Computed values

GeMn<sub>3</sub> (P4<sub>2</sub>/n)
functional: DFT (r2SCAN)
ρ: 6.63 g/cc
energy relative to competing phases: 34 meV atom⁻¹
cohesive energy per atom: 3.51 eV/atom
D(E<sub>F</sub>): 0.58 per eV per atom

Li<sub>3</sub>Mo<sub>6</sub>NaSe<sub>8</sub> (P1)
functional: DFT (r2SCAN)
formation energy: -0.89 eV/atom

AgH<sub>3</sub>HfZr (P4/nmm), (105)-oriented surface
functional: DFT (r2SCAN)
workfunction: 3.98 eV

Ho<sub>3</sub>LiSe<sub>4</sub> (I4/mmm)
functional: DFT (r2SCAN)
remark: 4f moments left out
net spin moment: 0.00 Bohr magnetons per atom

Cs<sub>2</sub>Se<sub>3</sub>Si (C2/m)
functional: hybrid DFT (HSE06)
calculated smallest valence-to-conduction band separation at the same k-point: 3.26 eV
calculated E<sub>g</sub>^SOC: 3.15 eV

CsKN<sub>16</sub>Sc<sub>8</sub>Zr<sub>6</sub> (P2/m)
functional: DFT (r2SCAN)
Wulff-averaged surface energy: 0.57 J/m^2
area fraction of the dominant facet family in the Wulff shape: 75 %
flatness of the Wulff construction: 5.86
crystal elongation from the Wulff construction: 1.56
Wulff shape sphericity Ψ: 0.50
formation energy at a particle size of 5 nm: -1.781 eV/atom

Sc2Ni3ZnSb3 (Imm2)
functional: r²SCAN+rVV10
bulk modulus B<sub>0</sub>: 114 GPa

Co<sub>8</sub>Se<sub>18</sub>Ta (R-3m)
functional: r²SCAN+rVV10
formation energy: -0.37 eV/atom